Simulation summary

Crystal & Space group & Case & Method & Remark & Result & measured \\
\hline
Fe & - & (0001) film, about 10 Å thick, with Ru for the outermost Fe & PBE & - & density of states within about 0.2 eV of the Fermi energy 1.244 states/eV per atom; largest atomic spin magnetic moment 0.000 Bohr magnetons & - \\
CrSi$_2$ & I4/mmm & (110) surface plane, 4.3-Å-thick slab & PBE & doubtful & WF 4.3 eV & CrSi2 (P6222): work function 3.9 eV (approximate mid-value of reported values) \\
TiO2(B) & C2/m & (001) surface, 19.0 Å film & LDA & - & E$_{vac}$ − E$_{CBM}$ 4.5 eV & TiO2 (rutile, P42/mnm): electron affinity 4 eV (single crystal, derived from Au barrier height, assuming effective mass 9 m0, Au Schottky barrier) \\
MgO$_8$Sn$_6$Zn & - & two-dimensional (2D) nanosheet & PBEsol & - & mean NN distance 2.097 Å; z$_{max}$ − z$_{min}$ of the atomic positions 2.407 Å; a-axis length 7.697 Å; cell parameter along the b axis 15.20 Å; avg. distance from Zn to its 4 NNs 1.988 Å; avg. distance from Mg to its 4 NNs 1.986 Å & - \\
TiSSe & P3m1 & - & LDA & - & density of states within about 0.2 eV of the Fermi energy 0.278 states/eV per atom & - \\
CoIr & P6$_3$/mmc & - & PBE & not the ground state & V/N 13 A^3/atom & - \\
In$_4$SSe$_3$ & P3m1 & bismuth replacing selenium (BiSe) (site 1 of 3), site fraction 1/12 & LDA & doubtful & total spin moment m$_s$ of the cell 0.330 Bohr magnetons; largest atomic spin magnetic moment 0.180 Bohr magnetons & - \\
Ga$_2$SSe & R3m & two-dimensional (2D) nanosheet, 3-layer & LDA & - & cleavage energy E$_{cl}$ 0.2 J m-2 & - \\
B2 AlCo & - & - & r²SCAN & - & density of states within about 0.2 eV of the Fermi energy 0.357 states/eV per atom; Fermi-surface average of v$_F$ 3.236 10⁵ m/s & - \\
As$_4$S$_3$Se$_3$ & - & two-dimensional (2D) nanosheet & PBE & doubtful & ionization potential (IP) 5.8 eV & - \\
CGeSi$_2$ & P3m1 & (11$\bar{2}$0) surface plane, 8.7-Å-thick slab & PBE & - & mean NN distance 2.068 Å; film thickness t from the outermost nuclear positions 8.726 Å; closest atom–atom distance 1.784 Å & - \\
hexagonal SZn & - & (10$\bar{1}$0) surface plane, 10.0-Å-thick slab & PBE & - & E$_{vac}$ − E$_{CBM}$ 3.8 eV & SZn (cubic, F-43m): electron affinity 3.9 eV (298 K) \\